Al-substituted Mo site at the tetragonal MoSi2(110)–bcc Ta(110) coincidence-lattice interface, preferred site, one solute per 1.06 nm², interface cell of 3:7 surface cells, relative rotation 24.7°, strain applied to Ta 1.4% and -3.1%
functional: r²SCAN
remark: an idealized interface, with no sites tried inside the Ta
shortest Al–Si interatomic distance involving the solute: 2.61 Å
shortest Al–Ta interatomic distance involving the solute: 2.77 Å
shortest Al–Mo interatomic distance involving the solute: 2.97 Å
net atomic charge of the Al solute (Bader): 1.52 e
Voronoi atomic volume of segregated Al: 14.6 Å³

Al atom replacing Mo at the coincident-lattice interface between tetragonal MoSi2(110) and the (0001) face of Ti, preferred site, one solute per 0.71 nm², interface cell of 4:9 surface cells, relative rotation 0.1°, strain applied to Ti 2.8% and 2.5%
functional: r²SCAN
remark: an idealized interface, with no sites tried inside the Ti
shortest Al–Si interatomic distance involving the solute: 2.42 Å
shortest Al–Ti interatomic distance involving the solute: 2.56 Å
shortest Al–Mo interatomic distance involving the solute: 2.88 Å
Hirshfeld magnetic moment of the Al solute: 0.00 μ_B
Voronoi atomic volume of segregated Al: 14.8 Å³